## ErAu (Pm-3m), (100) surface, ending in Er over Au
r2SCAN results
work function: 3.5 eV

## As2 P1 Y3(10-10) slab (P-3m1), terminated by Y (out of YAs) over As (out of YAs) and YP
r2SCAN results
work function: 2.3 eV

## Au1 Si1 Th1(10-11) slab (P-6m2), terminated by Si over Th
r2SCAN results
work function: 3.8 eV

## CaAu (Cmcm), (110) surface, ending in Ca over Au
r2SCAN results
work function: 2.5 eV